Simulation summary

## Fe2CoGa4 in I4/mmm
DFT (r2SCAN) results
ΔEf: 0.00 eV per atom

## tetragonal Mg2Cd2CoCu3 in P4mm, 1 + 1 superlattice
DFT-PBEsol results
bulk elastic modulus: 95 GPa

## YCu3P2 in P-3m1
DFT-PBEsol results
density of states within about 0.4 eV of the Fermi energy: 0.115 states/eV per atom

## trigonal TaWRu4In2 in P-3m1, 3 + 3 superlattice
r2SCAN+rVV10 results
remark: doubtful: it includes the strain energy of another functional's geometry
ΔEf: -0.17 eV per atom

## orthorhombic CoNiSi2 in Pmm2, 1 + 1 superlattice
DFT-PBEsol results
mean bond length at the Co site for 10-fold coordination: 2.468 angstrom

## AsTe in Fm-3m
TM results
ΔEf: 0.10 eV per atom

## cubic TaW2 in Fd-3m
DFT (r2SCAN) results
crystal density: 17.52 g/cm^3
mean NN distance: 2.791 angstrom
length of lattice vector a: 7.464 angstrom
mean bond length at the W site for 6-fold coordination: 2.639 angstrom

## trigonal Rb2Zn2AsP in P-3m1, 2 + 2 superlattice
DFT-PBEsol results
ΔEf: -0.41 eV per atom